{"compound": "Bi3NbO7", "space_group": "C222_1", "method": "r2SCAN", "me* [m₀]": 0.81}
{"compound": "TiNbVAl", "space_group": "F-43m", "method": "r2SCAN", "Fermi-level DOS projected onto Ti 3d orbitals (per eV per Ti atom)": 0.62, "Fermi-level DOS projected onto Nb 4d orbitals (per eV per Nb atom)": 0.22, "Fermi-level DOS projected onto V 3d orbitals (per eV per V atom)": 0.21, "Fermi-level DOS projected onto Al 3p orbitals (per eV per Al atom)": 0.13}
{"compound": "La2YAu", "space_group": "Imm2", "method": "r2SCAN", "EFG Vzz (Y) [×10²¹ V/m²]": 11.0, "asymmetry parameter η of the Y EFG tensor": 0.14}
{"compound": "bismuth scandate", "space_group": "Pcca", "method": "r2SCAN", "first-neighbor distance r(Sc–O) [angstrom]": 1.99, "first-neighbor distance r(Bi–O) [angstrom]": 2.18}
{"compound": "Sr2ZnRhO6", "space_group": "P2_1/c", "method": "r2SCAN", "electron density-of-states effective mass [m₀]": 2.3, "effective density of states in the conduction band at 300 K [cm^-3]": 8.5e+19, "gap to the next-higher conduction band in the same spin channel [eV]": 0.15, "hole effective mass [m₀]": 3.2, "density of states effective mass of holes [m₀]": 3.9, "valence band effective density of states Nv at 300 K [cm^-3]": 2e+20}
{"compound": "WNi9Zn2", "space_group": "P4/mmm", "method": "r2SCAN", "mean W Bader volume [Å^3]": 13.1, "mean Ni Bader volume [Å^3]": 11.1, "mean Zn Bader volume [Å^3]": 10.6}
{"compound": "Rh2HfGa", "space_group": "Fm-3m", "method": "r2SCAN", "electron occupation of the 4d subshell per rhodium atom": 8.3, "rhodium 4d band centre (filled states only, Fermi level at zero) [eV]": -3.36, "electron occupation of the 5d subshell per hafnium atom": 2.8, "hafnium 5d band centre (filled states only, Fermi level at zero) [eV]": -3.68, "electron occupation of the 4s subshell per gallium atom": 1.1, "gallium 4s band centre (filled states only, Fermi level at zero) [eV]": -7.78}
{"compound": "AgZnGaSe3", "space_group": "Cm", "method": "r2SCAN+rVV10", "stiffness coefficient c44 [GPa]": 24.6, "stiffness coefficient c55 [GPa]": 22.8, "stiffness coefficient c66 [GPa]": 15.1, "stiffness coefficient c15 [GPa]": -2.1, "stiffness coefficient c25 [GPa]": -6.7, "stiffness coefficient c35 [GPa]": 7.6}
{"compound": "C20H20N2NiO10", "space_group": "P-1", "method": "r2SCAN+rVV10", "calculated smallest direct gap [eV]": 2.73}
{"compound": "TlSbB2O6", "space_group": "Cc", "method": "r2SCAN shifted to the HSE06 gap", "photon energy hν at the 1 per micron onset of direct absorption [eV]": 4.72, "calculated onset–gap separation (E_onset − E_gap) [eV]": 0.16, "photon energy hν at the 10 per micron onset of direct absorption [eV]": 5.26, "α_direct at λ = 589 nm [per μm]": 0.00, "ideal solar conversion efficiency of a 0.5 micron thick PV cell without phonon-assisted absorption [%]": 0.0}
{"compound": "CaCu2S2", "space_group": "P-3m1", "method": "r2SCAN", "r2SCAN-calculated gap in the absence of spin-orbit effects [eV]": 1.62}
{"compound": "Rb(O2)4F6", "space_group": "P-1", "method": "r2SCAN+rVV10", "magnetization M [μB/atom]": 0.00}
{"compound": "BaZrSiO5", "space_group": "C2/c", "method": "r2SCAN", "EFG Vzz (Ba) [×10²¹ V/m²]": 18.3, "asymmetry parameter η of the Ba EFG tensor": 0.96, "Ba quadrupolar coupling constant CQ (absolute value) [MHz]": 105, "highest pure quadrupole resonance frequency of barium [MHz]": 59.7, "EFG Vzz (Zr) [×10²¹ V/m²]": -20.1, "asymmetry parameter η of the Zr EFG tensor": 0.56}
{"compound": "MnTa2Se5", "space_group": "Cmcm", "method": "r2SCAN+rVV10", "μ0M [T]": 0.20, "Fermi-level spin polarization [%]": -50}
{"compound": "SrAg10Zn2", "space_group": "Fmmm", "method": "r2SCAN", "Fermi-level DOS projected onto Sr 4d orbitals (per eV per Sr atom)": 0.53, "Fermi-level DOS projected onto Ag 4d orbitals (per eV per Ag atom)": 0.035, "Fermi-level DOS projected onto Zn 3d orbitals (per eV per Zn atom)": 0.007}
{"compound": "BaTaSe3", "space_group": "P63/mmc", "method": "r2SCAN+rVV10", "Ta quadrupolar coupling constant CQ (absolute value) [MHz]": 2249, "highest pure quadrupole resonance frequency of tantalum [MHz]": 482, "EFG Vzz (Se) [×10²¹ V/m²]": 3.76, "asymmetry parameter η of the Se EFG tensor": 0.38}
{"compound": "Ti6FeCo", "space_group": "Amm2", "method": "r2SCAN", "first-neighbor distance r(Ti–Co) [angstrom]": 2.41, "first-neighbor distance r(Ti–Fe) [angstrom]": 2.42}
{"compound": "Y2TiSnO7", "space_group": "Imma", "method": "r2SCAN", "formation energy [eV/atom]": -3.24}
{"compound": "BiCdIrO6", "space_group": "P-31c", "method": "r2SCAN", "EFG Vzz (Bi) [×10²¹ V/m²]": 22.2, "asymmetry parameter η of the Bi EFG tensor": 0.00, "Bi quadrupolar coupling constant CQ (absolute value) [MHz]": 226, "highest pure quadrupole resonance frequency of bismuth [MHz]": 37.7, "EFG Vzz (Cd) [×10²¹ V/m²]": 1.16, "asymmetry parameter η of the Cd EFG tensor": 0.00}
{"compound": "Zr2AuZn", "space_group": "Amm2", "method": "r2SCAN", "electron occupation of the 4d subshell per zirconium atom": 3.2, "zirconium 4d band centre (filled states only, Fermi level at zero) [eV]": -1.70, "electron occupation of the 5d subshell per gold atom": 9.5, "gold 5d band centre (filled states only, Fermi level at zero) [eV]": -5.40, "electron occupation of the 3d subshell per zinc atom": 9.9, "zinc 3d band centre (filled states only, Fermi level at zero) [eV]": -7.34}
{"compound": "K2PaUTe4", "space_group": "P2/m", "method": "r2SCAN+rVV10", "electron occupation of the 3p subshell per potassium atom": 6.0, "potassium 3p band centre (filled states only, Fermi level at zero) [eV]": -15.23, "electron occupation of the 6d subshell per protactinium atom": 2.5, "electron occupation of the 5f subshell per protactinium atom": 1.9, "protactinium 5f band centre (filled states only, Fermi level at zero) [eV]": -0.78, "electron occupation of the 6d subshell per uranium atom": 2.2}
{"compound": "Pd12AlBi3", "space_group": "P4/mmm", "method": "r2SCAN", "electron occupation of the 6p subshell per bismuth atom": 2.9, "bismuth 6p band centre (filled states only, Fermi level at zero) [eV]": -4.80}
{"compound": "Ba2AlSbAs", "space_group": "P2_1/m", "method": "r2SCAN+rVV10", "ε1 at 633 nm": 7.2, "absorptive part ε2 of the complex permittivity for 633 nm light": 6.0}
{"compound": "La2NS", "space_group": "C2/m", "method": "r2SCAN", "first-neighbor distance r(La–N) [angstrom]": 2.47, "first-neighbor distance r(La–S) [angstrom]": 2.86}
{"compound": "Na3La2UTe6", "space_group": "C2/m", "method": "r2SCAN+rVV10", "me* [m₀]": 0.49}
{"compound": "HfZr4Co5", "space_group": "P4/mmm", "method": "r2SCAN", "electron occupation of the 5d subshell per hafnium atom": 3.2, "hafnium 5d band centre (filled states only, Fermi level at zero) [eV]": -2.57, "electron occupation of the 4d subshell per zirconium atom": 3.2, "zirconium 4d band centre (filled states only, Fermi level at zero) [eV]": -2.42, "electron occupation of the 3d subshell per cobalt atom": 7.7, "cobalt 3d band centre (filled states only, Fermi level at zero) [eV]": -2.46}
{"compound": "C6H4BF3N2Se", "space_group": "P-1", "method": "r2SCAN+rVV10", "E(VB) − E(VB−1) [eV]": 0.14}
{"compound": "CuPtTeO6", "space_group": "C2/c", "method": "r2SCAN", "formation energy [eV/atom]": -0.80}
{"compound": "LaPtH5", "space_group": "C2/c", "method": "r2SCAN", "400–700 nm absorption cross section per volume of a sphere in water in the small-particle limit [μm²/μm³]": 13, "700–1350 nm absorption cross section per volume of a sphere in water in the small-particle limit [μm²/μm³]": 5.4}
{"compound": "Zr3Ta4", "space_group": "I4/mmm", "method": "r2SCAN", "CIELAB lightness L*": 79, "colour parameter a*": 4, "CIELAB b*": 9, "chroma C*": 10}
{"compound": "strontium sulfite", "space_group": "P2_1/m", "method": "r2SCAN", "r2SCAN-calculated gap in the absence of spin-orbit effects [eV]": 4.93}
{"compound": "VSF3", "space_group": "P2_1/c", "method": "r2SCAN+U", "Néel temperature [K]": 22, "magnetic transition temperature from mean-field theory (MFT) [K]": 63, "Curie–Weiss temperature [K]": -55, "magnon bandwidth [meV]": 15, "maximum magnon propagation speed [km/s]": 6.7, "lowest magnon velocity [km/s]": 2.6}